DFT results

Compound; Space group; Case; Method; Remark; Result
hexagonal zinc(II) sulfide; -; -3.6% biaxial strain parallel to (11-20), zero out-of-plane strain; PBE+D3; -; "strain energy 30.20 meV per atom; average of the two in-plane principal stresses (tension taken as positive) -7.410 GPa"
cubic strontium titanium oxide; -; +4.5% biaxial strain parallel to (001), zero out-of-plane strain; GGA-PBE; -; "strain energy 54.79 meV per atom; average of the two in-plane principal stresses (tension taken as positive) 14.20 GPa"
GeSiO4; Cmmm; +2% uniaxial strain along [100], other dimensions held; rigid-ion Morse (force field); -; "strain energy 4.794 meV per atom; uniaxial stress (tension positive) 8.363 GPa"
Si4Sn; R3m, no. 160; +1.5% equibiaxial strain in (0001); GFN1-xTB (tight binding); -; "strain energy 4.769 meV per atom; average of the two in-plane principal stresses (tension taken as positive) 2.088 GPa"
BrClK2; R-3m, no. 166; +1.5% equibiaxial strain in (0001); GGA-PBE; -; "strain energy 1.123 meV per atom; average of the two in-plane principal stresses (tension taken as positive) 0.338 GPa"
Ba2BiMn2Sb3; Immm, no. 71; +3% equibiaxial strain in (001); PET-OMat-S (machine-learned potential); -; "strain energy 9.882 meV per atom; average of the two in-plane principal stresses (tension taken as positive) 1.550 GPa"
rock-salt TiN; Fm-3m; +3% shear strain between [001] and [110]; MEAM (force field); -; "strain energy 4.917 meV per atom; shear stress 5.505 GPa"
Co3NiSi8; Cmmm; +2% uniaxial strain along [010]; MACE-MPA-0 (machine-learned potential); -; "strain energy 1.700 meV per atom; uniaxial stress (tension positive) 2.092 GPa"
Mo2NbSe8W; Imm2, no. 44; +1.5% biaxial strain parallel to (010), zero out-of-plane strain; PBE+D3(BJ); -; "strain energy 5.821 meV per atom; average of the two in-plane principal stresses (tension taken as positive) 3.144 GPa"
AlGaO3; R-3, no. 148; -1.6% equibiaxial strain in (0001); GGA-PBE; -; "strain energy 7.546 meV per atom; average of the two in-plane principal stresses (tension taken as positive) -8.207 GPa"
spinel MgO4Ti2; -; -1.6% equibiaxial strain in (001); PET-OMat-S (machine-learned potential); -; "strain energy 3.551 meV per atom; average of the two in-plane principal stresses (tension taken as positive) -3.178 GPa"
S4TiZr; P-3m1, no. 164; +2% equibiaxial strain in (0001); SevenNet-0+D3(BJ) (machine-learned potential); -; "strain energy 7.296 meV per atom; average of the two in-plane principal stresses (tension taken as positive) 2.887 GPa"
Mg2Zn4SSe5; P3m1; +0.8% biaxial strain in the (0001) plane; MACE-MPA-0+D3(BJ) (machine-learned potential); -; "strain energy 1.034 meV per atom; average of the two in-plane principal stresses (tension taken as positive) 0.874 GPa"
O4SiSn; Cmmm, no. 65; +1% equibiaxial strain in (001); rigid-ion Morse (force field); -; "strain energy 3.028 meV per atom; average of the two in-plane principal stresses (tension taken as positive) 4.722 GPa"
Cd3Pt3SbSn; Pm, no. 6; -2% equibiaxial strain in (100); GGA-PBE; -; "strain energy 5.300 meV per atom; average of the two in-plane principal stresses (tension taken as positive) -1.997 GPa"
SrAg2; Imma; +3% biaxial strain in the (001) plane; SevenNet-l3i5 (machine-learned potential); -; "strain energy 6.583 meV per atom; average of the two in-plane principal stresses (tension taken as positive) 1.265 GPa"
BBr3Ca3N2; R32, no. 155; +3% equibiaxial strain in (0001); r²SCAN; -; "strain energy 6.457 meV per atom; average of the two in-plane principal stresses (tension taken as positive) 1.414 GPa"
zinc-blende ZnSe; -; -1.5% equibiaxial strain in (001); GGA-PBEsol; -; "strain energy 2.969 meV per atom; average of the two in-plane principal stresses (tension taken as positive) -1.278 GPa"
Ru2Si; Pnma, no. 62; +2% equibiaxial strain in (100); PET-OMat-S (machine-learned potential); -; "strain energy 12.97 meV per atom; average of the two in-plane principal stresses (tension taken as positive) 7.673 GPa"
In2AlGaO6; R3; -3% biaxial strain in the (0001) plane, other dimensions held; SevenNet-0 (machine-learned potential); -; "strain energy 29.40 meV per atom; average of the two in-plane principal stresses (tension taken as positive) -15.22 GPa"
413 MAX phase AlN3Ti4; -; uniaxially strained by -2.4% along [11-20]; PET-MAD-S 1.6 (machine-learned potential); -; "strain energy 6.925 meV per atom; uniaxial stress (tension positive) -8.233 GPa"
orthorhombic barium dichloride; Pnma, no. 62; +1.5% biaxial strain parallel to (100), zero out-of-plane strain; GGA-PBEsol; -; "strain energy 2.739 meV per atom; average of the two in-plane principal stresses (tension taken as positive) 1.036 GPa"
AlGa2N2P; P3m1, no. 156; +1.5% biaxial strain parallel to (0001), zero out-of-plane strain; PET-MAD-S 1.6 (machine-learned potential); -; "strain energy 6.058 meV per atom; average of the two in-plane principal stresses (tension taken as positive) 4.566 GPa"
LaLuO6Y2; P3m1, no. 156; -2.25% equibiaxial strain in (0001); MACE-MPA-0 (machine-learned potential); -; "strain energy 11.77 meV per atom; average of the two in-plane principal stresses (tension taken as positive) -6.122 GPa"
Si3TiV4; I4/mcm, no. 140; -3% equibiaxial strain in (001); GGA-PBE; -; "strain energy 31.88 meV per atom; average of the two in-plane principal stresses (tension taken as positive) -12.62 GPa"
NaBaTiBiO6; F-43m; +1% uniaxial strain along [001]; GGA-PBEsol; -; "strain energy 0.968 meV per atom; uniaxial stress (tension positive) 2.496 GPa"
GeN2OSi; Cm, no. 8; -0.75% equibiaxial strain in (001); GGA-PBE; -; "strain energy 1.545 meV per atom; average of the two in-plane principal stresses (tension taken as positive) -2.203 GPa"
cubic double perovskite CoO6Pb2Te; -; +2% equibiaxial strain in (001); PET-OMat-S (machine-learned potential); not the ground state; "strain energy 4.590 meV per atom; average of the two in-plane principal stresses (tension taken as positive) 2.832 GPa"
Ti7V; P-6m2; -1% biaxial strain in the (0001) plane; GFN1-xTB (tight binding); -; "strain energy 2.267 meV per atom; average of the two in-plane principal stresses (tension taken as positive) -2.853 GPa"
Li2O6TaV; R3, no. 146; uniaxially strained by +2% along [0001]; MACE-MPA-0 (machine-learned potential); -; "strain energy 2.266 meV per atom; uniaxial stress (tension positive) 3.515 GPa"
AlAsINa; Fmmm, no. 69; -1% equibiaxial strain in (010); GGA-PBE; -; "strain energy 1.128 meV per atom; average of the two in-plane principal stresses (tension taken as positive) -0.543 GPa"
beta-tridymite SiO2; P63/mmc; -3% biaxial strain in the (11-20) plane, other dimensions held; PBE+D3(BJ); -; "strain energy 32.17 meV per atom; average of the two in-plane principal stresses (tension taken as positive) -10.48 GPa"